With PBEsol, we obtain for Ta3VBC3 (space group Cmcm) a smallest unscreened plasma frequency for any polarisation direction of 2.17 eV, a maximum directional plasma frequency ω$_{p}$,max of 5.65 eV, an rms Fermi velocity of 5.05 10⁵ m/s, a product of bulk resistivity and electron mean free path of 12.5 10⁻¹⁶ Ω m², a resistivity–mean free path product along the most favorable axis of 9.0 10⁻¹⁶ Ω m² and a worst-axis ρλ product of 55.6 10⁻¹⁶ Ω m².
Calculations on LaBeSiH (space group P4/nmm) with r²SCAN yield a smallest unscreened plasma frequency for any polarisation direction of 2.40 eV, a maximum directional plasma frequency ω$_{p}$,max of 2.64 eV, an rms Fermi velocity of 4.83 10⁵ m/s, a product of bulk resistivity and electron mean free path of 39.2 10⁻¹⁶ Ω m², a resistivity–mean free path product along the most favorable axis of 35.3 10⁻¹⁶ Ω m² and a worst-axis ρλ product of 50.6 10⁻¹⁶ Ω m².
Calculations on OsZr$_{3}$ (space group Fm$\bar{3}$m, cubic) with PBE yield a smallest unscreened plasma frequency for any polarisation direction of 6.37 eV, a maximum directional plasma frequency ω$_{p}$,max of 6.37 eV, an rms Fermi velocity of 4.76 10⁵ m/s, a product of bulk resistivity and electron mean free path of 6.1 10⁻¹⁶ Ω m², a resistivity–mean free path product along the most favorable axis of 6.1 10⁻¹⁶ Ω m² and a worst-axis ρλ product of 6.1 10⁻¹⁶ Ω m².
Calculations on ReSc$_{3}$Te$_{2}$Y$_{3}$ (space group P$\bar{6}$2m, hexagonal) with PBE yield a smallest unscreened plasma frequency for any polarisation direction of 1.71 eV, a maximum directional plasma frequency ω$_{p}$,max of 1.92 eV, an rms Fermi velocity of 1.93 10⁵ m/s, a product of bulk resistivity and electron mean free path of 34.0 10⁻¹⁶ Ω m², a resistivity–mean free path product along the most favorable axis of 27.6 10⁻¹⁶ Ω m² and a worst-axis ρλ product of 38.4 10⁻¹⁶ Ω m².
With r²SCAN, we obtain for CScW$_{2}$ (space group I4/mmm, tetragonal) a smallest unscreened plasma frequency for any polarisation direction of 4.56 eV, a maximum directional plasma frequency ω$_{p}$,max of 4.72 eV, an rms Fermi velocity of 4.27 10⁵ m/s, a product of bulk resistivity and electron mean free path of 10.6 10⁻¹⁶ Ω m², a resistivity–mean free path product along the most favorable axis of 10.5 10⁻¹⁶ Ω m² and a worst-axis ρλ product of 10.8 10⁻¹⁶ Ω m².